| Compound | Functional | Remark | Vacancy formation energy of W [eV] | Formation energy of the W self-interstitial atom (SIA) [eV] |
|---|---|---|---|---|
| W self-diffusion along the Σ9 (114)[1-10] symmetric tilt grain boundary in bcc W | GGA-PBEsol | the same calculation in r2SCAN missed its lab check | 2.05 | 1.89 |